DFT results

* NiCrP [P-62m]: r2SCAN meta-GGA D(E) averaged from about 0.2 eV below to about 0.2 eV above EF 0.337 states/eV per atom, spin polarisation in the vicinity of the Fermi level 34.98 %, largest atomic spin magnetic moment 3.018 μ_B
* WNb3S8 [R3m]: rVV10 heat of formation -1.10 eV per atom